First-principles data

crystal, space group, system, theory, electron affinity χ [eV]
CsGeBiBr6(11-20) surface, #149, slab thickness = 7.3 Å, WC, 3.78